DFT results

LAK on r2SCAN geometries predicts that an O atom (bonded to 1 In, 2 Ga and 1 Zn at 1.89 to 2.24 Å) in a-InGaZnO4 (cooling rate 270 K/ps) (quenched, defect-free, sample ID 2) (remark: such values missed their lab check; a learned potential made the glass) has a C_Q(¹⁷O) of 1.75 MHz.